DFT results

A Ga atom (bonded to 5 O at 1.85 to 2.12 Å) in InGaZnO₄ quenched into the amorphous state at 3 K ps⁻¹ (pristine structure from quench run 5) was studied in LAK on r2SCAN geometries (remark: such values missed their lab check; a learned potential made the glass), where its gallium-71 quadrupolar coupling C_Q equals -8.7 MHz.